DFT results

## OSiO on the (101̄5) surface of ruthenium
rev-vdW-DF2 results
shortest O–Ru bond length between adsorbate and surface: 2.14 Å
shortest Si–Ru bond length between adsorbate and surface: 2.43 Å
longest oxygen-silicon bond length in the adsorbate: 1.66 Å